{"formula": "beta-Ga₂O₃", "sg": "C2/m, #12", "case": "H interstitial defect adjacent to a Mg-for-Ga substitution, charge +1, spin 1/2, on the Ga site with 6 O at a mean 2.00 Å, about C1 symmetry, nucleus: O with 2 Ga at 1.92 to 2.11 Å and 1 Mg at 2.13 Å, with the most spin", "xc": "HSE", "¹⁷O principal hyperfine coupling constant (smallest in magnitude) [MHz]": 75.5, "principal component of A(¹⁷O) with the second-largest magnitude [MHz]": 77.8, "¹⁷O principal hyperfine coupling constant (largest in magnitude) [MHz]": -312, "core-polarization contribution to the ¹⁷O isotropic hyperfine coupling constant [MHz]": 110}
{"formula": "pristine TiN(100)", "case": "trichloro(cyclopentadienyl)hafnium adsorbed, supercell area of 1.16 nm²", "xc": "optB88-vdW//r²SCAN+rVV10", "remark": "not checked against measurements", "energy change on adsorption of the intact molecule (negative if bound) [eV]": -2.43}
{"formula": "gas-phase reaction Y(SiH3)3 → Y(SiH3)2 + SiH3", "xc": "CCSD(T)//PBE0-D3(BJ)", "remark": "not checked against measurements", "BDE at 298 K [kJ mol⁻¹]": 242.6}
{"formula": "clean CoSi₂(111) with the surface stacking sequence Si/Co/Si", "case": "Si atom (in C8H21N2Si; bonded to H and 2 N, and to Co of the surface) of reacted SiH2(NEt2)2 (split into C8H21N2Si (on Co and Si) and H (on Co)), coverage = 0.91/nm2", "xc": "r²SCAN ΔSCF on r²SCAN+rVV10 geometries", "remark": "not checked against measurements; other products may be lower", "core-level Si 2p3/2 binding-energy shift (relative to Si bonded to 2 H and 2 N in gaseous SiH2(NEt2)2, after adding the adsorbate-free surface's work function) [eV]": 0.07, "initial-state part of the Si 2p3/2 shift (relative to Si bonded to 2 H and 2 N in gaseous SiH2(NEt2)2, after adding the adsorbate-free surface's work function) [eV]": 2.72, "final-state (screening) part of the Si 2p3/2 shift (relative to Si bonded to 2 H and 2 N in gaseous SiH2(NEt2)2, after adding the adsorbate-free surface's work function) [eV]": -2.65}
{"formula": "defective monoclinic Hf₀.₅Zr₀.₅O₂ (P21/c) containing non-charge-compensated O vacancies, 4.69% of O sites", "case": "cell and ions relaxed to zero stress, single Hf₁₆Zr₁₆O₆₁ SQS cell", "xc": "r²SCAN+rVV10", "remark": "not checked against measurements", "minimum pseudocubic lattice parameter [Å]": 5.097, "length of the middle pseudocubic axis [Å]": 5.215, "largest pseudocubic lattice parameter [Å]": 5.232}
{"formula": "magnesium in fcc copper at the (111)/(1̄1̄5)[11̄0] asymmetric tilt boundary (Σ = 9)", "case": "one Cu atom replaced by solute per 1.00 nm² of GB, 1.4 Å from the boundary plane", "xc": "r²SCAN", "remark": "this method missed its lab check", "E_seg relative to a substitutional site in bulk Cu (negative if bound) [eV]": -0.33}
{"formula": "the gas-phase dissociative ionization e⁻ + MnMe(CO)2 → Mn(CO)2⁺ + CH3 + 2 e⁻", "xc": "PBE0-D3(BJ)//ωB97X-D3(BJ)", "remark": "not checked against measurements", "thermodynamic energy threshold E_thr at 0 K [eV]": 8.70}
{"formula": "gas-phase protolysis NiCp2 + HCOOH → Ni(HCOO)Cp + CpH", "xc": "PW6B95-D3(BJ)//ωB97X-D3(BJ)", "remark": "the same calculation in ωB97M-V missed its lab check on activation energies", "enthalpic barrier at 298 K from infinitely separated reactants along the triplet reaction path [kJ mol⁻¹]": 74.2}